formula; space group; system; theory; formation energy E_f [eV]
La2CuZn4Al3; P-4m2; neutral La on the Zn site (site 3 of 3), relative to the pure elements, supercell of 30 atoms; PBEsol; 1.4